Calculated properties

## TiMoAlC (P63mc)
r²SCAN+SOC results
calculated band gap: 0.0 eV